crystal & space group & theory & lightness (L*) & a* value & CIELAB b* & CIELAB chroma C* \\
\hline
Ba$_4$Pd$_3$Zn & #25 & r²SCAN & 72 & 0.00 & 0.00 & 0.00 \\
MgPd$_7$Se$_2$ & #139 & r²SCAN & 82 & -1 & 6 & 6 \\